Computed values

## Ta5Pt3 (space group Cmmm)
HSE12s results
electronic DOS in a window of about ±0.4 eV centered on the Fermi energy: 0.599 states/eV per atom

## triclinic Li3Hg2In3Se3S5 (space group P1)
LDA results
remark: doubtful: it includes the strain energy of another functional's geometry
formation energy per atom: -0.77 eV atom⁻¹

## monoclinic ordered InP0.6As0.4 (space group C2)
HSE06 results
remark: doubtful: it includes the strain energy of another functional's geometry
formation energy per atom: -0.34 eV atom⁻¹

## Co5CuGa4 (space group P4/mmm)
PBEsol results
elastic stiffness constant C13: 165.4 GPa
elastic stiffness constant C33: 277.2 GPa
elastic stiffness constant C44: 129.6 GPa
maximum local spin moment: 0.368 Bohr magnetons
Poisson's ratio (Voigt–Reuss–Hill average): 0.308
speed of sound (longitudinal, polycrystalline): 5.839 km/s

## tetragonal Ti-Ir-Pd compound Ti3Ir2Pd(110) surface (space group P4/mmm), film thickness 8.1 Å
HSE06 results
electronic DOS in a window of about ±0.2 eV centered on the Fermi energy: 0.526 states/eV per atom

## cubic La-Ni-Ga compound La2NiGa6(110) surface (space group Fm-3m), film thickness 12.5 Å
PBEsol results
γ_surf: 1.20 J/m²

## hexagonal Co-Ag compound Co3Ag (space group P-6m2), Au_Ag, on 1 of 9 sublattice sites
r2SCAN results
remark: doubtful: the cells may differ in a second way, such as a distortion that only some of them made, so their differences needn't come from the stated change
ΔE_sub: -0.39 eV

## rhombohedral manganese scandium iron oxide (MnSc2FeO6) (space group R-3)
r2SCAN results
remark: not the ground state
electronic DOS in a window of about ±0.4 eV centered on the Fermi energy: 0.385 states/eV per atom
degree of spin polarisation around EF: -60.84 %
maximum local spin moment: 3.693 Bohr magnetons

## hexagonal yttrium hafnium nitride (YHf3N4) (space group P6_3/mmc), neutral V_Hf (site 1 of 2), 48-atom host supercell
r2SCAN results
average outward relaxation of the first-neighbor shell around the defect: 0.107 Å
maximum host-atom displacement: 0.114 Å

## orthorhombic TiSi3O8 (space group Pmmm), neutral V_Si (site 1 of 3), 36-atom host supercell
r2SCAN results
average outward relaxation of the first-neighbor shell around the defect: 0.158 Å
maximum host-atom displacement: 0.224 Å

## orthorhombic Ta-W-Mo compound Ta5WMo6 (space group Immm), neutral V_Mo (next to 7 Ta and 1 W), 24-atom host supercell
GAM results
electronic DOS in a window of about ±0.4 eV centered on the Fermi energy: 0.827 states/eV per atom

## ZrNi4Ag (space group F-43m), Cu substituting for Ag, 1 in 4
HSEsol results
electronic DOS in a window of about ±0.4 eV centered on the Fermi energy: 0.400 states/eV per atom

## trigonal Mg-Zr-Bi compound MgZr6Bi2 (space group P31m), neutral V_Bi, pure-element reservoirs, 27-atom supercell
r2SCAN+SOC results
remark: doubtful: it includes the strain energy of another functional's geometry
formation enthalpy: 3.79 eV

## LiNbO3-type ZnTiO3 (space group R3c), Bi substituting for Ti, 1 in 8
AM05+U results
net spin magnetization integrated over the cell: 0.925 Bohr magnetons
maximum local spin moment: 0.168 Bohr magnetons

## monoclinic Y-Rh-Pt compound YRhPt (space group C2/m)
PBEsol results
electronic DOS in a window of about ±0.4 eV centered on the Fermi energy: 0.741 states/eV per atom

## cubic titanium rhodium boride (Ti2Rh6B) (space group Fm-3m)
HSE06 results
calculated bandgap: 0.00 eV